{"compound": "ZrGeTe4", "space_group": "Cmc21", "system": "Sb on Te's site, site 4a at 0 0.48 0.47", "method": "r²SCAN+rVV10 with HSE06 band edges", "E(0/1−) - E_VBM [eV]": 0.07, "E_CBM - E(0/1−) [eV]": 0.68}
{"compound": "monoclinic GaCuOS", "space_group": "P21/c, monoclinic", "system": "fluorine atom occupying a sulfur lattice site", "method": "HSE", "E(1+/1−) - E_VBM [eV]": 1.20, "E_CBM - E(1+/1−) [eV]": 0.14}
{"compound": "Bi4Ti3O12", "space_group": "Pc", "system": "Ti on Bi's site, site 2a at 0.45 0.25 0.74", "method": "HSE", "E(1+/0) - E_VBM [eV]": 2.64, "E_CBM - E(1+/0) [eV]": 1.19}
{"compound": "orthorhombic Sc2CaS4", "space_group": "Pnma, orthorhombic", "system": "sulfur interstitial", "method": "HSE", "remark": "further charges may be stable", "E(0/2−) - E_VBM [eV]": 2.05, "E_CBM - E(0/2−) [eV]": 0.22}
{"compound": "β-In2S3", "system": "zirconium atom occupying an indium lattice site, 16h position, fractional coordinates 0, 0.02, 0.67", "method": "DD-RSH-CAM", "remark": "further charges may be stable", "E(1+/0) - E_VBM [eV]": 2.23, "E_CBM - E(1+/0) [eV]": 0.02}
{"compound": "bixbyite Y2O3", "system": "zirconium atom occupying an yttrium lattice site complexed with a hafnium atom occupying an yttrium lattice site", "method": "HSE", "E(2+/1+) - E_VBM [eV]": 4.81, "E_CBM - E(2+/1+) [eV]": 0.84, "E(1+/0) - E_VBM [eV]": 4.93, "E_CBM - E(1+/0) [eV]": 0.73, "E(0/1−) - E_VBM [eV]": 5.41, "E_CBM - E(0/1−) [eV]": 0.25}
{"compound": "orthorhombic MgB2C2", "space_group": "Cmce, orthorhombic", "system": "magnesium vacancy, at (0, 0.22, 0.49), Wyckoff 8f", "method": "HSE", "E(0/1−) - E_VBM [eV]": 0.06, "E_CBM - E(0/1−) [eV]": 1.83, "E(1−/2−) - E_VBM [eV]": 0.22, "E_CBM - E(1−/2−) [eV]": 1.67}
{"compound": "w-AlN", "system": "nitrogen vacancy complexed with a sulfur atom occupying a nitrogen lattice site", "method": "HSE", "E(0/1−) - E_VBM [eV]": 4.85, "E_CBM - E(0/1−) [eV]": 0.75, "E(1−/2−) - E_VBM [eV]": 5.36, "E_CBM - E(1−/2−) [eV]": 0.24}